1. Si(100)-(2×1):H,NH2 with one of each on every dimer and all NH2 along the same edge of the row, Si atom (bonded to 4 F, and to N of the surface) of intact adsorbed SiF4, coverage 0.85 per nm²: r2SCAN+rVV10 min. Si-F bond distance 1.60 Å, largest bond length d(Si–F) 1.61 Å, distance from adsorbate Si to the bonded surface N atom 2.00 Å, vertical distance above the highest heavy atom of the adsorbate-free surface 0.9 Å